{"compound": "iPr-dad adsorbed on Si-terminated NiSi2(111)", "system": "iPr-dad: 1,4-diisopropyl-1,4-diazabutadiene", "method": "detailed balance with unit sticking on optB88-vdW//rev-vdW-DF2", "remark": "the same calculation in rev-vdW-DF2 missed its lab check on binding energies", "desorption rate constant at 200 °C, log10(k/s⁻¹)": -10.0, "desorption rate constant at 300 °C, log10(k/s⁻¹)": -5.0, "desorption rate constant at 400 °C, log10(k/s⁻¹)": -1.4}